## amorphous indium gallium zinc oxide with an atomic ratio of In:Ga:Zn = 1:1:4, H atom (neighbours Zn at 1.64 Å (which has 3 O), In at 2.13 Å (6 O); nearest O at 2.60 and 2.65 Å) at an O vacancy with one H 2.3 Å away (charge 0; as H on metal; the missing O was bonded to 1 In and 3 Zn; the metals nearest to the vacant site are Zn at 1.7 Å, Zn at 1.8 Å, Zn at 1.8 Å, In at 2.3 Å and Ga at 3.6 Å)
LAK on r2SCAN geometries results
remark: not checked against measurements; a learned potential made the glass; it may ionize in a larger cell; this form is never the stable one in HSE06
¹H isotropic hyperfine parameter a: 135 MHz
principal ¹H hyperfine coupling constant of least magnitude: 132 MHz
¹H HFCC (intermediate-magnitude principal component): 134 MHz
largest-magnitude principal value of the ¹H hyperfine tensor: 138 MHz

## Al–ligand bond scission on Al-terminated NiAl(100) (Al(N(CH3)2)Cl2* → AlCl2* + N(CH3)2*)
r2SCAN+rVV10//rev-vdW-DF2 results
remark: the same calculation in rev-vdW-DF2 missed its lab check
intrinsic activation energy of the surface step, from the adsorbed reactant: 1.02 eV
transition-state energy referenced to the vapor-phase reactant: -2.27 eV

## unmodified aluminum (111), ordered monolayer of the carboxylic acid C13H10O2 (R-COOH → RCOO* + ½ H2, R = biphenyl-4-yl), molecular coverage 4.84 nm⁻², 2 per periodic cell
rev-vdW-DF2 results
remark: not checked against measurements; a thicker slab binds a little more weakly
average reaction energy per adsorbate (uncoated surface and gas as reference, negative = favourable): -2.48 eV
area-normalised energy of reaction between the uncoated substrate and the vapour (negative when exothermic): -12.0 eV/nm²

## reaction Ir(cod)(Cp)* + O* → Ir(cyclo[CCH2CH2CHCHCH2CH2CH])(Cp)* + OH* on Ir(111) precovered with 7.4 O per nm², 1.61 nm² cell, cod: 1,5-cyclooctadiene
harmonic transition-state theory on RPBE//rev-vdW-DF2 results
remark: the barrier may be too high, as the path starts above the reactants' lowest state; may be too fast, as any rise to the separated fragments isn't counted
log10 k$_{fwd}$ (s⁻¹ per site, unit coverages) at 200 °C: 3.0
log10 k$_{fwd}$ (s⁻¹ per site, unit coverages) at 300 °C: 4.9
log10 k$_{fwd}$ (s⁻¹ per site, unit coverages) at 400 °C: 6.3

## gaseous Cu(CNMe), name: (methyl isocyanide)copper
binary-encounter-Bethe (BEB) theory on G0W0 levels//ωB97X-D3(BJ) results
remark: not checked against measurements
Maxwellian EII rate coefficient at kT_e = 2 eV: 2.5e-15 m³/s
Maxwellian EII rate coefficient at kT_e = 3 eV: 9e-15 m³/s
Maxwellian EII rate coefficient at kT_e = 5 eV: 3.1e-14 m³/s
Maxwellian EII rate coefficient at kT_e = 10 eV: 1e-13 m³/s

## pristine C54 TiSi$_2$(001), surface Ti atom (bonded to 8 Si, and to Al of the adsorbate; level with the adsorbate-free surface's top heavy atom) beside reacted AlHMe2 (split into C2H6Al (on Si and Ti) and H (on Si and Ti)), adsorbed at an areal density of 0.64/nm²
r2SCAN ΔSCF on r2SCAN+rVV10 geometries results
remark: its lab check passed, but had no case like this; the thin slab distorts; the surface is metastable, as it has a lower form; its calibration, in a metal, may not carry over; other products may be lower
Ti 2p3/2 binding energy (referenced to the Fermi level, calibrated to one measured line): 453.95 eV

## CoCl adsorbed on (100)-oriented, Co/Si-terminated CoSi after prior adsorption of 15.4 H atoms per nm², surface cell area 1.17 nm²
rev-vdW-DF2 results
remark: the program warned about an electronic state
Bader net charge Q$_{ads}$: -0.34 e
work function change upon adsorption, ΔΦ: 0.80 eV
harmonic ν$_{max}$ of the adsorbate: 379 cm-1

## amorphous In-Ga-Zn oxide (In:Ga:Zn = 3:1:1), O atom (bonded to 3 In and 1 Zn; 2.78 Å from the defect) at interstitial H (charge -1; as H on metal; nearest metals Zn at 1.9 Å, In at 1.9 Å, In at 2.1 Å, In at 3.1 Å and In at 3.2 Å)
DFT (r2SCAN) results
remark: such values missed their lab check; a learned potential made the glass; usually not the lowest form at this charge; includes a lasting rearrangement of the glass
¹⁷O C_Q: -1.57 MHz
η$_Q$: 0.79